Computed values

1. orthorhombic Hf0.5Zr0.5O2(100) on amorphous SiO2, added Al atom (bonded to 5 O at 1.81 to 1.87 Å; 1.9 Å into the orthorhombic Hf0.5Zr0.5O2 from the interface) at an O vacancy with 2 Al in place of Zr and Hf beside it (charge 0; 1.2 Å into the orthorhombic Hf0.5Zr0.5O2 from the interface) in a stack: HSE06 ΔSCF (remark: atoms' shifts narrowly missed their lab check; one small model of the interface; the alloy is an ordered stand-in) core-level Al 2p binding energy (from the valence band maximum of orthorhombic Hf0.5Zr0.5O2, calibrated to one measured line) 71.84 eV
2. ZrO₂ (monoclinic, (010) orientation) between TiN(001) electrode layers, added Al atom (bonded to 5 O at 1.78 to 1.97 Å; 2.4 Å into the monoclinic ZrO2(010) from the electrode's outer plane) at Al on N's site (2.4 Å into the monoclinic ZrO2(010) from the electrode's outer plane) in a stack: r2SCAN ΔSCF (remark: atoms' shifts narrowly missed their lab check; one small model of the interface; the stack has a lower, rebuilt form; includes a wider rearrangement of the stack; atoms move off their sites; the stack's own moments are left out; the oxide's binding energies are probably too high) core-level Al 2p binding energy (from the Fermi level, calibrated to one measured line) 75.28 eV
3. monoclinic HfO2(001) between TaN(001) electrodes, added Al atom (bonded to 3 O at 1.79 to 1.87 Å; 3.2 Å into the monoclinic HfO2(001) from the electrode's outer plane) at Al on Hf's site (3.2 Å into the monoclinic HfO2(001) from the electrode's outer plane) in a stack: PBEsol ΔSCF on r2SCAN geometries (remark: atoms' shifts narrowly missed their lab check; one small model of the interface; the stack has a lower, rebuilt form; includes a wider rearrangement of the stack; atoms move off their sites; the oxide's binding energies are probably too high) core-level Al 2p binding energy (from the Fermi level, calibrated to one measured line) 74.66 eV
4. amorphous Al₂O₃ capacitor with TaN(001) electrodes, Al atom (bonded to 4 O at 1.73 to 1.81 Å; 3.4 Å into the amorphous Al2O3 from the electrode's outer plane) in a stack: PBEsol ΔSCF on r2SCAN geometries (remark: atoms' shifts narrowly missed their lab check; one small model of the interface; the stack has a lower, rebuilt form; the oxide's binding energies are probably too high) core-level Al 2p binding energy (from the Fermi level, calibrated to one measured line) 75.95 eV